formula & space group & functional & result \\
\hline
orthorhombic Ca$_{3}$Tl$_{2}$Pb & Cmmm, no. 65 & r2SCAN & mean Bader charge (Ca) 1.33 e; mean Bader charge (Tl) -1.24 e; mean Bader charge (Pb) -1.52 e \\
monoclinic LaGaSe$_{2}$ & P2$_{1}$/m, no. 11 & r²SCAN+rVV10 & mean Bader charge (La) 1.75 e; mean Bader charge (Ga) 0.44 e; mean Bader charge (Se) -1.10 e \\
Wadsley–Roth Nb$_{9}$O$_{21}$(PO$_{4}$) & I-4, no. 82 & r2SCAN & mean Bader charge (Nb) 2.91 e; mean Bader charge (P) 3.90 e; mean Bader charge (O) -1.20 e \\
orthorhombic BaPt$_{5}$Au$_{7}$ & Imm2, no. 44 & r2SCAN & mean Bader charge (Ba) 1.41 e; mean Bader charge (Pt) -0.20 e; mean Bader charge (Au) -0.06 e \\
CaPd2Ga & P63/mmc & r2SCAN & mean Bader charge (Ca) 1.41 e; mean Bader charge (Pd) -0.84 e; mean Bader charge (Ga) 0.27 e \\
monoclinic SrCaSb$_{4}$ & Pm, no. 6 & r²SCAN+rVV10 & mean Bader charge (Sr) 1.38 e; mean Bader charge (Ca) 1.40 e; mean Bader charge (Sb) -0.69 e \\
monoclinic C$_{12}$H$_{8}$N$_{2}$O$_{6}$U & Cc, no. 9 & r²SCAN+rVV10 & mean Bader charge (N) -1.34 e; mean Bader charge (H) 0.11 e; mean Bader charge (U) 3.07 e; mean Bader charge (C) 0.46 e; mean Bader charge (O) -1.13 e \\
LiCu2O3 & Pmmn & r2SCAN & mean Bader charge (Li) 0.90 e; mean Bader charge (Cu) 1.20 e; mean Bader charge (O) -1.10 e \\